DFT results

BaGaSiH [P3m1] was studied in HSE06 hybrid DFT, where its calculated band gap equals 1.00 eV.
Within DFT (PBEsol), Ta5Mo4Co [#123] is found to have a calculated band gap of 0.00 eV.